{"compound": "H2O_ads + O_ads → 2 OH_ads over RuAl(100) with Al termination", "method": "harmonic transition-state theory on optB88-vdW//rev-vdW-DF2", "remark": "the same calculation in rev-vdW-DF2 missed its lab check on barriers; no saddle, as the path falls straight to the products", "log10 of the forward rate constant in s⁻¹ (200 °C, per site at unit coverages)": 13.0, "log10 of the forward rate constant in s⁻¹ (300 °C, per site at unit coverages)": 13.1, "log10 of the forward rate constant in s⁻¹ (400 °C, per site at unit coverages)": 13.1, "log10 of the backward rate constant in s⁻¹ (300 °C, per site at unit coverages)": 4.7}